We ran HSE06 on r2SCAN geometries on 3C-SiC (F-43m) containing 1.5×10²¹ cm⁻³ of substitutional Cd_C (3.12% of the C sublattice) (periodic dopants in charge state q = 0, undoped lattice parameters from r2SCAN, w/o SOC) (remark: not checked against measurements; a negative gap means that bands overlap) and found that its energy separation of filled and empty bands in the doped crystal at the calculated k-points is -0.319 eV.

When 2H-MoS2:Zr (P63/mmc, [Zr] = 7.7×10²⁰ cm⁻³, 4.17% of Mo sites) (neutral dopants periodically arranged in the layered bulk, cell fixed to the undoped r2SCAN+rVV10 one, spin-orbit interaction omitted) is calculated with r2SCAN on r2SCAN+rVV10 geometries (remark: not checked against measurements; its carriers just fill a band of the ordered array, and might be free in a random alloy), the energy separation of filled and empty bands in the doped crystal at the calculated k-points is 0.153 eV.